{"compound": "clean Si(001)-2×1", "system": "band of the bend of SiH bonded to three Si (2 modes per cell) at the reacting site after the step SiH3CH3(g) → SiH2CH3* + H* (at the two atoms of one dimer (bare Si and bare Si)), 2.4 nm² cell", "method": "rev-vdW-DF2", "remark": "not checked against measurements; the product may have lower forms", "IR intensity per cell from the dynamic dipole normal to the surface [km/mol]": 0.2}
{"compound": "OH-terminated α-Al2O3(0001) with 15.3 bridging OH nm⁻²", "system": "band of the umbrella of CH3 bonded to O (mixed with the antisymmetric deformation of CH3 bonded to O; 2 modes per cell) at the reacting site after the step O-H* + SiPh(OMe)3 → O-SiPh(OMe)2* + MeOH, 1.4 nm² cell", "method": "GGA-PBEsol", "remark": "not checked against measurements; the product may have lower forms", "IR intensity per cell from the dynamic dipole normal to the surface [km/mol]": 2.4}